Simulation summary

When an In atom (bonded to 5 O and 1 H; to 6 O without the defect; 2.13 Å from the defect) at an O vacancy holding one H (charge +1; as H on metal; the missing O was bonded to 2 In and 2 Zn; nearest metals Zn at 1.9 Å, In at 2.2 Å, In at 2.3 Å, Zn at 2.7 Å and In at 3.8 Å) in amorphous In-Zn-O with In:Zn = 5:1 is calculated with HSE06 on r2SCAN geometries (remark: such values missed their lab check, which had only other elements; a learned potential made the glass; the sign means little, as η is near 1), the indium-115 quadrupolar coupling C_Q is 234 MHz.

When SiH<sub>2</sub>CH<sub>3</sub> adsorbed on the silicon-terminated (112) face of tetragonal MoSi<sub>2</sub> already covered with 12.1 oxygen atoms per square nanometer (slab cell with a surface area of 1.24 nm²) is calculated with rev-vdW-DF2 (remark: the surface itself rearranges; the layer has a lower arrangement that the search missed; may include a further rebuilding of the surface), the q<sub>ads</sub> (Bader) is 0.21 e, the ΔΦ<sub>ads</sub> is -0.23 eV and the highest adsorbate normal-mode frequency (harmonic approximation) is 3029 cm^-1.

When an O atom (bonded to 3 In and 1 Zn at 2.06 to 2.19 Å) in non-crystalline In–Ga–Zn oxide with [In]:[Ga]:[Zn] = 10:1:1 (non-defective cell, melt-quench realization 5) is calculated with HSE06 on r2SCAN geometries (remark: such values missed their lab check; a learned potential made the glass; the sign means little, as η is near 1), the ¹⁷O QCC (C_Q) is -2.75 MHz.

We ran binary-encounter-Bethe (BEB) theory on G0W0 levels//ωB97X-D3(BJ) on gaseous HfF2Cl2 (name: dichlorodifluorohafnium) (remark: not checked against measurements) and found that its 200 eV total electron ionisation (EI) cross-section is 10.0 Å², its 500 eV total electron ionisation (EI) cross-section is 6.11 Å² and its 1000 eV total electron ionisation (EI) cross-section is 3.77 Å².

We ran DFT-LDA on a bilayer of MoSSe (S-Mo-Se from the bottom) on MoSSe (Se-Mo-S from the bottom) in AbA AbA stacking (-2% in-plane biaxial strain, sites labeled bottom to top, uppercase for anions and lowercase for cations) (remark: not checked against measurements) and found that its energy relative to AbA BcB stacking is 71.05 meV per unit cell and its vertical distance between the nearest atomic planes of adjacent layers is 3.645 angstrom.

We ran PBEsol ΔSCF on r2SCAN+rVV10 geometries on a C atom (bonded to 3 H and Al; one of 2 alike) of intact adsorbed AlMe2(OiPr) on low-cristobalite SiO<sub>2</sub>(101) with surface fluorine at an areal density of 4.9 nm⁻² (coverage = 0.61/nm2) (remark: not checked against measurements) and found that its shift in C 1s binding energy from that of C bonded to 3 H and Al in dimethylaluminum isopropoxide (DMAI) vapor is -0.06 eV.

When the etch step (*N)2Si(OH)2 + HF(g) → (*N)SiF(OH)2 + *NH (HF breaking the Si-N back bond; once the site has reacted with 1 H2O; the site also has a dative bond to *NH2) on β-Si<sub>3</sub>N<sub>4</sub>(0001) with 6.0 × 10¹⁴ NH<sub>2</sub>/cm² and 6.0 × 10¹⁴ NH/cm² (A<sub>cell</sub> = 1.50 nm²) is calculated with transition-state theory on RPBE//r2SCAN+rVV10 (remark: r2SCAN+rVV10 missed its lab check on barriers; a higher saddle may lie on the way; a lower path may exist; includes the relief of any strain from the step before), the log10 of the reaction rate per free site in s⁻¹ from the gas phase at 1 Torr and 250 °C is -7.3, the log10 of the reaction rate per free site in s⁻¹ from the gas phase at 1 Torr and 600 °C is -3.3, the log₁₀ of the surface reaction rate constant k (s⁻¹) from the adsorbed state at 25 °C is -13.1, the log₁₀ of the surface reaction rate constant k (s⁻¹) from the adsorbed state at 250 °C is -2.1 and the log₁₀ of the surface reaction rate constant k (s⁻¹) from the adsorbed state at 600 °C is 3.9.

When an O atom (bonded to 1 In and 2 Ga; 3.44 Å from the defect) at an O vacancy holding one H (charge -1; as H on metal; the missing O was bonded to 3 Ga; nearest metals Ga at 1.7 Å, Ga at 1.7 Å, Ga at 1.7 Å, Ga at 3.5 Å and Ga at 3.7 Å) in amorphous In-Ga-Zn oxide (In:Ga:Zn = 1:4:1) is calculated with r²SCAN (remark: not checked against measurements; a learned potential made the glass; metals trap two of the electrons, and in HSE06 such forms are almost never as stable as charge +1; without the cell's charged background, about 0.2 eV higher per unit of positive charge; with the core hole its sign may differ), the initial-state O 1s core-level shift (CLS) from the mean O binding energy in the defect-free film is -0.34 eV and the O 1s binding energy shift in the initial-state approximation, relative to the same atom without the defect is 0.15 eV.

We ran rev-vdW-DF2 on an ordered monolayer of the phosphonic acid C11H23O3P (R-PO(OH)2 → RPO3H* + ½ H2, R = undec-10-enyl) on Rh(111) (clean surface) (4.6 molecules per square nanometre, with 2 in the computational cell) and found that its number of tail bonds in the gauche conformation is 0 per cell, its average number of bonds anchoring the adsorbate to the surface is 2 per molecule and its average O–Rh bond length (molecule–surface) is 2.12 angstrom.

When the reaction C2H5* → H* + C2H4(g) (β-hydride elimination; the group's β H atom goes to a surface Sb atom that is three or more bonds from its site) at two bonded surface atoms (In-C2H5 and bare Sb) on otherwise clean InSb(110) (1.80 nm² cell) is calculated with RPBE//r2SCAN+rVV10 (remark: not checked against measurements), the E<sub>a</sub>, largest rise from a local minimum to a saddle point is 1.79 eV, the backward barrier from the adsorbed products is 0.27 eV and the effective energy barrier including the desorption step (largest climb from any state to any later state) is 1.79 eV.

When the aqueous conversion of [Ta(C6H12NO3)(OH)2] (distorted octahedral, singlet, ligand bound by 3 alcohol O and 1 amine N) to [Ta(C6H13NO3)(OH)3] (pentagonal bipyramidal, singlet, ligand bound by 2 alcohol O, 1 alcohol OH and 1 amine N, protonated at coordinated alcohol O) (balanced by liquid water; ligand, in any protonation state: triethanolamine) is calculated with PBE0-D3(BJ)/SMD//B3LYP-D4 with no outer waters (remark: not checked against measurements), the standard-state Gibbs free energy change (25 °C) is 35.1 kJ/mol.

We ran HISS on near-interface In_Hf in an a-HfO<sub>2</sub>/a-InGa<sub>3</sub>Zn<sub>2</sub>O<sub>8</sub> stack (0.4 Å from interface 1 in a-HfO<sub>2</sub>, coordinated by 6 O) (remark: one site in one model; a metastable level in HSE06; involves a charge at which the stack's own anions bond to each other; not converged with the cell's size; the same calculation in HSE06 missed its lab check) and found that its thermodynamic transition level ε(+1/0) relative to the valence band maximum of amorphous InGa<sub>3</sub>Zn<sub>2</sub>O<sub>8</sub> is 2.69 eV.

When the splitting of adsorbed Al(C2H5)2Cp into adsorbed Al(C<sub>2</sub>H<sub>5</sub>)<sub>2</sub> and adsorbed cyclopentadienyl on Al/Ru-terminated RuAl(110) is calculated with RPBE//rev-vdW-DF2 (remark: this method puts whole depositions too far uphill; an adsorbate's ring lies on the surface, and has nearly left its metal), the reaction energy with each species adsorbed separately is -0.64 eV.

When Cu6Sn5 in C2/c (η′-phase structure, axes b < c < a, β = 98°, in shear on (110) along [1-10], other stresses relaxed) is calculated with RPBE (remark: not checked against measurements; earlier instabilities weren't tested), the critical engineering shear strain at the stress peak is 17.5 %.

When freestanding monolayer 2H-WSe<sub>2</sub> with OH<sub>2</sub> at the Se site is calculated with r2SCAN+rVV10, the ground-state charge for electron chemical potential at midgap is 0.00 e.

When SiH3CH3 adsorbed on Si-terminated IrSi(011) (axes b < a < c) precovered with 8.9 CH3 per nm² (1.57 nm² cell) is calculated with rev-vdW-DF2 (remark: this method missed its lab check on clean surfaces; the layer rearranges into a lower form than its reference; it may split as it lands), the E<sub>ads</sub> − E<sub>ads</sub>(clean surface), positive if weaker is 0.13 eV.